First-principles data

Q: What does HSE12 give for IrCoCu₂Al₆ (space group #156)?
A: The density of states within about 0.4 eV of the Fermi level is 0.186 states/eV per atom.

Task: estimate the LDA result for Ca$_{5}$In (space group #123).
Answer: density of states within about 0.4 eV of the Fermi level 0.992 states/eV per atom

Q: What does r²SCAN+SOC give for Ba4Au3Zn (space group Pmm2)?
A: The density of states within about 0.4 eV of the Fermi level is 0.734 states/eV per atom.

Q: What does r2SCAN give for PdGeTe (space group P213)?
A: The density of states within about 0.4 eV of the Fermi level is 0.298 states/eV per atom.